Computed values

We ran hybrid DFT (HSE06) on Mg on Si's site next to Ti on Si's site in β-Si3N4 (P63/m) (net spin 1 μB at charge -1 and 0 μB at charge -2) and found that its ΔQ (-1/-2) is 1.06 amu^½ Å and its maximum atomic displacement between charge states -1 and -2 is 0.10 Å. We ran DFT (r2SCAN) on SnO2:Mn (P42/mnm, 4.17% of the Sn sublattice, [Mn] = 1.1×10²¹ cm⁻³) (neutral dopants arranged periodically, cell fixed to the undoped r2SCAN cell) (remark: not checked against measurements) and found that its mean lattice strain Δa/a on cell relaxation is -0.322 %, its stress-free strain along c is -0.379 %, its lattice strain perpendicular to the c axis upon cell relaxation is -0.294 %, its dopant lattice expansion coefficient β = (Δa/a)/N is -2.80 Å^3 and its calculated bandgap shift caused solely by the dopants' lattice strain is 0.114 eV. We ran r²SCAN+rVV10 on a loss peak (mostly the O-H stretch of OH bonded to Hf) in the infrared difference spectrum (after less before, reacting groups only, field normal to the surface, 20 cm-1 line width) of the step O-H* + AlMe3 → O-AlMe2* + CH4 on hydroxylated m-HfO2(-111) (2.3 terminal OH and 2.3 μ-OH per nm²) (1.3 nm² per periodic cell) (remark: not checked against measurements; the product may have lower forms) and found that its I_IR lost per cell (one line of equal height) is 13 km/mol. When titanium aluminide (TiAl) (No. 123) (L1_0 structure, uniaxial strain normal to (001), lateral lattice fixed) is calculated with DFT (r2SCAN) (remark: run without spin, though a magnetic state lies lower at the highest stress), the interatomic distance of the most elongated Ti-Al neighbor pair at 0% strain in tension is 2.842 Å, the interatomic distance of the most elongated Ti-Al neighbor pair at 1.2% strain in tension is 2.859 Å and the interatomic distance of the most elongated Ti-Al neighbor pair at 3% strain in tension is 2.886 Å. When a cobalt interstitial defect next to a zinc substitutional (Co(i)–Zn(Si)) in silicon (Si) (charge 0, spin 1/2, about Cs symmetry, nucleus: Si with 4 Si at 2.34 to 2.36 Å, 4.8 Å from the atom with the most spin) is calculated with hybrid DFT (HSE06) (remark: the ground state is unsure; may be spin-contaminated; the isotropic part lacks core polarization), the weakest principal silicon-29 hyperfine coupling is 13.5 MHz, the intermediate-magnitude principal value of the ²⁹Si hyperfine tensor is 13.9 MHz and the largest-magnitude principal value of the ²⁹Si hyperfine tensor is 30.0 MHz. When a Br atom (bonded to 4 Ta of the surface) of reacted HBr (split into Br (on Ta) and H (on Ta)) on clean (110) surface of tantalum (areal coverage of 0.81 per square nanometer) is calculated with PBEsol ΔSCF on r²SCAN+rVV10 geometries (remark: other products may be lower), the Br 3d5/2 BE (vs. E_F, one-point calibration to experiment) is 70.13 eV. When gaseous C5F12 (name: perfluoropentane) is calculated with binary-encounter-Bethe (BEB) theory on G0W0 levels//ωB97X-D3(BJ) (remark: not checked against measurements), the k_ion (Maxwellian electrons, k_BT = 2 eV) is 3.2e-17 m³/s, the k_ion (Maxwellian electrons, k_BT = 3 eV) is 6e-16 m³/s, the k_ion (Maxwellian electrons, k_BT = 5 eV) is 8e-15 m³/s and the k_ion (Maxwellian electrons, k_BT = 10 eV) is 7.3e-14 m³/s. When an isolated slab with 6 metal-atom layers built from bulk P42/nmc ZrO2 in the (101) orientation (indexed with a = 3.6 Å, b = 3.6 Å, c = 5.2 Å, no adsorbates, Ga-doped in the first cation layer, 2 Ga on Zr sites and 1 O vacancy per 45 Å² cell) is calculated with r²SCAN+rVV10 (remark: not checked against measurements; the k-mesh can miss a band edge), the dopant-side surface ionization potential is 7.30 eV, the ionization potential on the side away from the dopants is 7.16 eV, the surface electron affinity on the side of the slab closer to the dopants is 3.29 eV, the surface electron affinity on the side of the slab furthest from the dopant atoms is 3.15 eV and the calculated band-gap energy (counting any surface states) is 4.01 eV. We ran DD-r²SCAN on a vacancy of P in zinc-blende GaP (F-43m) (net spin 1 μB at charge -2 and 0 μB at charge -3) (remark: one charge is never the lowest (negative U); the same atoms are lower as another defect; the carrier changes its orbital on the way; such barriers missed their lab check, and real ones can be far lower) and found that its electron capture barrier E_b (classical, CCD, initial charge state q = -2) is 0.02 eV and its E_b (Marcus), electron capture, q = -2 is 0.02 eV. When the wet-etch step in which H3PO4 in water breaks the Zr-O bond of the ZrO2 cluster model ZrF3-OZr(OH)3 (3 additional explicit water molecules, 1 M etchant, pathway in which the metal first binds the incoming group) is calculated with PBE0-D3(BJ)/SMD//B3LYP-D4 (remark: this method missed its lab check; the metal has fewer neighbors than in many solids, so may react far more easily than its film; the metal may hold too few waters; ωB97M-V's barriers on metals are below measured ones; forms with a further bridge, which can be much lower, were left out), the activation free energy at 25 °C (largest rise from the reactants or any earlier minimum) is 49.6 kJ mol⁻¹ and the log10 of the per-bond transition state theory rate in s⁻¹ at 25 °C in 1 M etchant is 4.1. When Hf(HBr)(NH2)Br2 adsorbed on the Hf/N termination of HfN(100) is calculated with rev-vdW-DF2 (remark: a structure isn't fully relaxed; a bond is so stretched that an adsorbate may be little more than its pieces; some starts fell apart, so it may be short-lived), the N–H bond length in the adsorbate is 1.02 Å. We ran r²SCAN on HSE06 geometries on a lanthanum atom occupying a zirconium lattice site next to a carbon atom occupying an oxygen lattice site (La(Zr)–C(O)) in baddeleyite (zirconium dioxide) (charge 0, spin 1/2, on the O site with 4 Zr at a mean 2.21 Å, about C1 symmetry, nucleus: O with 1 C at 1.39 Å and 3 Zr at 2.23 to 2.45 Å, 1.39 Å from the atom with the most spin) (remark: in a test radical the isotropic part was over 25% off the all-electron value) and found that its isotropic part of the ¹⁷O hyperfine tensor is -35.2 MHz and its anisotropic ¹⁷O hyperfine coupling constant b (A∥ = a + 2b) is -31.8 MHz.